First-principles data

We ran r²SCAN+U+rVV10 on CuNiBr4 (Pmn21) (remark: the magnetic order is undecided) and found that its highest magnetic moment on any atom is 1.62 μB, its saturation magnetization is 0.00 T and its E(lowest non-FM order) − E(FM) is -0.3 meV per magnetic atom.